{"compound": "Ir3Pt19Cu2Si12", "space_group": "P-42m, no. 111", "method": "r2SCAN", "formation energy from the elements [eV/atom]": -0.7}
{"compound": "KCoO2", "space_group": "P4/nmm", "method": "r2SCAN+U", "remark": "the magnetic order is undecided", "max. atomic moment [μB]": 2.68, "volume magnetization μ0M [T]": 0.00}
{"compound": "NaCaZnSiC6", "space_group": "P3m1", "method": "r2SCAN", "theoretical density [g cm⁻³]": 2.76, "E_hull (compound itself excluded from the hull) [meV per atom]": 0, "cohesion energy [eV/atom]": 5.66, "DOS at EF [per eV per atom]": 0.18}
{"compound": "CuPd(HCO3)(NO3)3", "space_group": "P21, no. 4", "system": "(101) slab", "method": "r2SCAN+U+rVV10", "remark": "perhaps lowered by a distortion", "surface energy [J/m²]": 0.3}
{"compound": "LiTiW3Si8N16", "space_group": "P63/mmc, no. 194", "method": "r2SCAN", "elongation of the Wulff shape": 1, "flatness of the Wulff construction": 9.59, "Wulff area fraction of the main facet family [%]": 83, "surface energy weighted by Wulff facet area fractions [J/m²]": 0.67, "Wulff crystal sphericity": 0.45}
{"compound": "RePt6Ge", "space_group": "Fm-3m, no. 225", "system": "(331) slab", "method": "r2SCAN", "surface energy [J/m²]": 1.6}
{"compound": "Li2AgSb", "space_group": "F-43m", "system": "(331) surface", "method": "r2SCAN+rVV10", "remark": "may be polar", "surface energy [J/m²]": 0.7}
{"compound": "K3TlNbO3F3", "space_group": "I4mm, no. 107", "method": "r2SCAN+rVV10", "formation energy from the elements [eV/atom]": -2.7}